Simulation summary

Calculations on Mg2BN2Br [C2/c, no. 15] with WC yield an atomic volume of 15 Å^3/atom.
Calculations on LiYPtPb [F-43m, no. 216] with r²SCAN-L yield an atomic volume of 20 Å^3/atom.